Simulation summary

DFT (r2SCAN) run on geikielite (MgTiO3) in R-3 finished: share of the lattice thermal conductivity that is tunnelling between modes at 600 K by the Boltzmann equation in r2SCAN = 16 %, ratio of the best direction's lattice thermal conductivity to the worst's at 600 K by the Boltzmann equation in r2SCAN = 1.11, lattice thermal conductivity in its worst direction at 600 K by the Boltzmann equation in r2SCAN = 5.49 W/(m K), mean width of the phonons, as a share of their frequency, at 600 K by the Boltzmann equation in r2SCAN = 4.2 %, lattice thermal conductivity in its best direction at 600 K by the Boltzmann equation in r2SCAN = 6.08 W/(m K), free path beyond which half of the heat is carried at 600 K by the Boltzmann equation in r2SCAN = 16.8 nm